1. ordered NiGe0.5Si0.5(001) slab (No. 11), 17.0 Å thick layer: PBE work function 4.26 eV
2. CrFeSeTe(11-20) slab (No. 156), 3.9 Å thick layer: PBEsol work function 4.38 eV
3. RuIr(11-20) slab (No. 187), 8.1 Å thick layer: BLYP work function 4.49 eV
4. PtSeTe (No. 156), two-dimensional crystal, 3 ML: r2SCAN (remark: doubtful) work function 5.42 eV